Computed values

## monoclinic C11H7BF9N3 (P21)
r2SCAN+rVV10 results
calculated smallest direct band-gap energy Eg,dir: 4.14 eV

## monoclinic B1 F4 Hg1 In1 (C2/m)
r2SCAN+rVV10 shifted to the HSE06 gap results
refractive index n at 26° from [100] (λ = 589 nm): 1.92
refractive index n along [010] at λ = 589 nm: 3.18
refractive index at 589 nm at 51° to the c axis: 3.62

## hexagonal Cu6 Ge1 Mo1 S8 (P63mc)
r2SCAN results
second-order elastic constant C11: 105 GPa
second-order elastic constant C12: 48.6 GPa
second-order elastic constant C13: 42.7 GPa
second-order elastic constant C33: 122 GPa
second-order elastic constant C44: 25.6 GPa

## tetragonal La1 Pt2 Zr2 (I4/mmm)
r2SCAN results
⟨ε2^inter⟩ (800–2500 nm): 25

## tetragonal Eu1 Fe1 O1 Se1 (P4/nmm)
r2SCAN results
calculated band gap: 0.00 eV

## tetragonal Ag1 Ga2 In1 La1 (I-4m2)
r2SCAN results
maximum ρλ over the transport axes: 28.5 ×10⁻¹⁶ Ω m²

## C24H24CuN6O8S2 (P-1)
r2SCAN+rVV10 results
mean atoms-in-molecules (AIM) charge on N: -0.74 e
mean atoms-in-molecules (AIM) charge on H: 0.25 e
mean atoms-in-molecules (AIM) charge on Cu: 1.21 e
mean atoms-in-molecules (AIM) charge on C: 0.06 e
mean atoms-in-molecules (AIM) charge on O: -1.37 e
mean atoms-in-molecules (AIM) charge on S: 3.38 e

## rhombohedral Au2 Ga1 Sr1 (R-3m)
r2SCAN results
Ga NQCC (absolute value): 33.1 MHz
maximum gallium nuclear quadrupole resonance (NQR) frequency: 16.5 MHz

## orthorhombic Dy1 Mn2 O5 (Pbam)
r2SCAN+U results
electron density-of-states effective mass: 4.7 m₀
effective conduction band density of states (300 K): 2.6e+20 per cm³
energy separation to the next conduction band of the same spin: 0.00 eV
effective mass of holes: 6.4 m₀
hole DOS effective mass: 6.8 m₀
effective density of states at the valence band edge at 300 K: 4.4e+20 per cm³

## BaSrMgRh (R3m)
r2SCAN+rVV10 results
net magnetization: 0.044 T
DOS spin polarization at EF: -15 %

## tetragonal Ba1 Mg1 Sn2 Zn1 (I-4m2)
r2SCAN results
V/N: 27.7 A^3/atom

## Dy3Rh3Ga8 (Immm)
r2SCAN results
nearest-neighbour bond length d(Rh–Ga): 2.53 Å
nearest-neighbour bond length d(Dy–Rh): 2.95 Å
nearest-neighbour bond length d(Dy–Ga): 3.02 Å